Compound; System; Functional; Remark; Result
polar Pca2₁ Hf0.5Zr0.5O2 containing Ba on 6.25% of cation sites together with compensating O-site vacancies on 3.12% of O sites; (111) film, -2% biaxial strain, Hf15Zr15Ba2O62 SQS cell, single domain, axis 1 = long axis, axis 3 ∥ P (fluorite reference); DFT (PBEsol); not checked against measurements; piezoelectric constant d33,f of a clamped film (along its normal) -18.96 pm/V
wurtzite GaN with In on 16.7% of the cation sites; (0001) film at 0% biaxial strain, one quasi-random Ga40In8N48 cell, single domain; DFT (PBEsol); the same calculation in r2SCAN+rVV10 missed its lab check; piezoelectric constant d33,f of a clamped film (along its normal) 2.43 pm/V
Pca2_1 Hf0.5Zr0.5O2:(Al,Gd) with 6.25% Al and 6.25% Gd on the cation sublattice and 3.12% charge-compensating V_O on the O sublattice; zero external stress, one Hf14Zr14Al2Gd2O62 SQS supercell, one domain, index 1 for the long axis and 3 for the polar axis, pointing along P relative to fluorite; DFT (PBEsol); "not checked against measurements; functionals disagree widely"; piezoelectric constant d33,f of a clamped film (along c) -6.32 pm/V
(Mg, Ti)-codoped w-AlN with Mg on 8.33% and Ti on 8.33% of cation sites; (0001) film, εxx = εyy = -3%, single SQS cell (Al40Mg4Ti4N48), single ferroelectric domain; r2SCAN meta-GGA; the same calculation in r2SCAN+rVV10 missed its lab check; piezoelectric constant d33,f of a clamped film (along its normal) 2.84 pm/V